{"compound": "(110)-oriented orthorhombic Fe2CoNiB2 surface", "space_group": "Fmm2, no. 42", "system": "3.6 Å film", "method": "DFT (PBE)", "DOS within ~0.2 eV of EF [states/eV per atom]": 0.812, "electron spin polarization in an energy window around EF [%]": -49.96, "largest local magnetic moment (spin contribution) [μB]": 2.640}